O vacancy with added 2 H near the interface of SiO2 on Si(001) (model 3), 0.3 Å into the Si from interface 1
functional: HSE
remark: one site in one model; not checked against measurements
binding energy (positive if bound) relative to 2 separate atoms of interstitial H 8.3 Å into the Si (Fermi level at the VBM of Si): 2.18 eV
binding energy (positive if bound) relative to 2 separate atoms of interstitial H 8.3 Å into the Si (Fermi level at mid-gap of Si): 3.31 eV
binding energy (positive if bound) relative to 2 separate atoms of interstitial H 8.3 Å into the Si (Fermi level at the CBM of Si): 2.96 eV